Simulation summary

Crystal  Symmetry  Method  Lowest zone-center optical phonon frequency (negative if imaginary) [cm^-1]
tetragonal MgTaCo$_2$  P4/mmm, tetragonal  DFT-PBEsol  145.7